With HSE, we obtain for Na23AuSi12O36 (space group No. 1) a formation energy per atom of -2.38 eV atom⁻¹.
With r2SCAN+U, we obtain for Cu3Ge2Nb2O12 (space group No. 2) a formation energy per atom of -1.92 eV atom⁻¹.
Calculations on Sr6ZrO8 (space group No. 225) with PBE0 yield a formation energy per atom of -3.00 eV atom⁻¹.
With r2SCAN+rVV10, we obtain for NdAgCl4 (space group No. 2) a formation energy per atom of -2.01 eV atom⁻¹.
With r²SCAN, we obtain for LiCuSi2B12 (space group No. 7) a formation energy per atom of -0.10 eV atom⁻¹.
Calculations on Ga2AlGe3As3O18 (space group No. 149) with r2SCAN+rVV10 yield a formation energy per atom of -1.84 eV atom⁻¹.
Calculations on KTi6N8 (space group P21/m) with GGA-PBEsol yield a formation energy per atom of -1.51 eV atom⁻¹.
With r²SCAN, we obtain for LaSc2O4 (space group No. 12) a formation energy per atom of -3.56 eV atom⁻¹.
With r²SCAN, we obtain for Ag2CuVO4 (space group No. 9) a formation energy per atom of -1.32 eV atom⁻¹.
With r2SCAN+U, we obtain for Ti24Ta2O53 (space group No. 5) a formation energy per atom of -3.26 eV atom⁻¹.
Calculations on Sr2Ho3Ir4Ge10 (space group No. 127) with r²SCAN yield a formation energy per atom of -0.77 eV atom⁻¹.
Calculations on Ba2LuSi2O2Se4F3 (space group No. 123) with r²SCAN yield a formation energy per atom of -2.52 eV atom⁻¹.
With r²SCAN, we obtain for Ta7PtB8 (space group Pmmn) a formation energy per atom of -0.84 eV atom⁻¹.
Calculations on Y3AlO6 (space group No. 36) with r²SCAN yield a formation energy per atom of -3.74 eV atom⁻¹.
With r²SCAN, we obtain for Hf4BN3 (space group No. 221) a formation energy per atom of -1.67 eV atom⁻¹.
With r²SCAN, we obtain for LaCrB4 (space group No. 55) a formation energy per atom of -0.49 eV atom⁻¹.
Calculations on GaTa52Se27 (space group P1) with r2SCAN+D4 yield a formation energy per atom of -0.49 eV atom⁻¹.
With r2SCAN+rVV10, we obtain for Na3AgSn2S6 (space group C2/m) a formation energy per atom of -0.87 eV atom⁻¹.
Calculations on zirconium diphosphide (ZrP2) (space group No. 62) with r²SCAN yield a formation energy per atom of -1.08 eV atom⁻¹.
With r2SCAN+rVV10, we obtain for Sr3P2H4 (space group No. 12) a formation energy per atom of -0.81 eV atom⁻¹.
Calculations on Ta5Mo3AsSe15 (space group No. 8) with r2SCAN+rVV10 yield a formation energy per atom of -0.81 eV atom⁻¹.
With r2SCAN+rVV10, we obtain for LiAl2AsS2 (space group No. 119) a formation energy per atom of -1.14 eV atom⁻¹.
With r²SCAN, we obtain for InAlSeS (space group No. 15) a formation energy per atom of -0.87 eV atom⁻¹.
With r2SCAN+rVV10, we obtain for Nd2Se2S (space group No. 62) a formation energy per atom of -2.29 eV atom⁻¹.